PET-OMAD-S (machine-learned potential) run on Pd₄Se (No. 114) finished: atomic volume = 15 A^3/atom
EAM (force field) run on D03 Cu₃Al, +2% (111) biaxial strain finished: strain energy = 7.406 meV per atom, ⟨σ_∥⟩ (tension positive) = 4.350 GPa
GGA-PBEsol run on LiBiCl₆ (No. 149) finished: calculated E_gap = 0.4 eV
HSE06 hybrid DFT run on HfNbCN (No. 160) finished: atomic volume = 11 A^3/atom
GGA-PBEsol run on Si₅C (No. 187), uniaxial [1-100] strain of -3%, laterally clamped finished: frequency of the lowest Γ-point optical mode (negative values denote imaginary frequencies) = 59.33 1/cm
SevenNet-0 (machine-learned potential) run on YWN3 (R3c) finished: formation enthalpy = -1.0 eV atom⁻¹
r2SCAN+rVV10 run on Co₃Ge (No. 139) finished: net magnetization = 0.9 Bohr magnetons per atom
PET-OMat-S (machine-learned potential) run on Ti₆AgGa (No. 187) finished: elastic stiffness constant C44 = 51.34 GPa, Hill-averaged Poisson ratio = 0.300, polycrystalline longitudinal sound velocity = 5.542 km s⁻¹, shear sound speed (polycrystalline) = 2.961 km s⁻¹, θ_D^el = 384.3 K